DFT results

monoclinic barium copper niobium oxide (BaCu$_{3}$NbO$_{5}$) (Pc, no. 7) by r²SCAN → magnetic moment 0.00 μB/atom
tetragonal AsInN$_{4}$Zn$_{2}$ (I-42m, no. 121) by r²SCAN → ΔH$_{f}$ -0.11 eV per atom
cubic gadolinium copper chromium sulfide (GdCuCr$_{4}$S$_{8}$) (F-43m, no. 216), (210) slab by r²SCAN (remark: may be polar) → specific surface energy 0.69 J m-2
Ga2HfO5 (Cc) by r²SCAN → magnetic moment 0.00 μB/atom
trigonal Hf$_{3}$Na$_{4}$RbTe$_{14}$Ti$_{4}$(0001) slab (P-3m1, no. 164) by r²SCAN → specific surface energy 0.04 J m-2
monoclinic In$_{2}$N$_{4}$SiZn (P2$_{1}$/c, no. 14) by r²SCAN → mean atomic volume 13.0 Å3/atom
rhombohedral Ge$_{2}$Sb$_{4}$Se$_{3}$ (R-3m, no. 166), start: HSE06 by G₀W₀@HSE06 with spin-orbit coupling → G0W0 class margin 0.48 eV, E$_{inv}$ (G0W0, negative for inverted bands) -0.48 eV, lasting inversion energy from one-shot GW 0.00 eV
rhombohedral zinc gallium titanium oxide (ZnGa$_{2}$TiO$_{6}$) (R-3m, no. 166) by r²SCAN → magnetic moment 0.00 μB/atom